DFT (r2SCAN) run on KFe2IO6 in R3 finished: largest local spin magnetic moment μ_spin = 3.853 μ_B